Compound	Symmetry	Case	Method	Remark	Result
orthorhombic ZnCo₂Si	No. 65	-	HSE06	-	volume 10.8 Å³/atom
cubic RhMnTiGe	No. 216	-	r2SCAN	-	formation energy -0.54 eV/atom
CuPt4	I4/m	-	TM	-	density of states within about 0.2 eV of the Fermi level 1.242 states/eV per atom
monoclinic ZnSrBaB₂O₆	No. 8	-	r2SCAN	-	mean distance from the Zn site to its 6 nearest neighbours 2.154 Å
hexagonal Al₃ScO₆	No. 187	-	PBEsol	-	formation energy -2.98 eV/atom
monoclinic TlAgK₂I₄	No. 10	-	PBEsol	-	lowest optical phonon at the zone centre (negative if imaginary) -31.10 cm⁻¹; mean electronic relative permittivity 4.359; long-wavelength refractive index (mean over directions) 2.088
NbIr3	Pm-3m	+1% uniaxial strain along [110]	OFR2	-	density of states within about 0.2 eV of the Fermi level 0.384 states/eV per atom; mean Fermi velocity 6.202 10⁵ m/s; energy relative to the unstrained cell 2.406 meV/atom; uniaxial stress, positive in tension 5.380 GPa
rhombohedral Bi2Te3	R-3m	-3.6% uniaxial strain along [1-100]	rVV10	-	energy relative to the unstrained cell 6.565 meV/atom; uniaxial stress, positive in tension -1.600 GPa
orthorhombic ordered SrRu₂SiAs₀.₅P₀.₅	No. 38	-	HSE06	-	density of states within about 0.2 eV of the Fermi level 0.347 states/eV per atom
monoclinic ordered Mg₀.₅Hg₀.₅O	No. 15	-	r2SCAN	-	volume 13.0 Å³/atom
Cu2ZnSiS2Se2	Fmm2	-	HSE06	-	formation energy -0.62 eV/atom
rhombohedral FeLa₂MgSe₆	No. 148	-	LDA	-	net magnetic moment 0.00 μB/atom
monoclinic BiPbO₂F	No. 11	+0.75% [001] uniaxial strain	r2SCAN	-	lattice constant a 6.534 Å; lattice constant b 3.848 Å; lattice constant c 7.865 Å; density 8.504 g/cm³; mean distance to the nearest neighbour 2.354 Å; shortest distance from O to its first shell of neighbours 2.263 Å
CdRhNiIn	F-43m	-	r2SCAN	-	volume 15.7 Å³/atom
monoclinic AgCsO₂	No. 15	-	LDA	without LO-TO splitting	highest zone-center phonon frequency 598 cm-1
Ti2GeSi3	Pmm2	-	r2SCAN	-	density of states within about 0.2 eV of the Fermi level 0.432 states/eV per atom; Drude plasma energy (mean over directions) 5.959 eV; resistivity times mean free path, ρλ (mean over directions) 9.919 10⁻¹⁶ Ω m²